Computed values

| Crystal | System | Method | Remark | Energy required to remove the N atom to a free neutral atom at fixed defect charge 0 [eV] | N binding energy with respect to the isolated atom, Fermi energy at the centre of the Si band gap (positive if binding is favourable) [eV] | Binding energy E_b with respect to a free N atom (E_F at the Si CBM, E_b > 0 if bound) [eV] |
|---|---|---|---|---|---|---|
| regular Si-Si bond near the SiO2/Si(001) interface with an N atom added | 0.2 Å from interface 2 on the amorphous SiO2 side | DFT (r2SCAN) | one site in one model; not checked against measurements | 5.13 | 5.13 | 5.13 |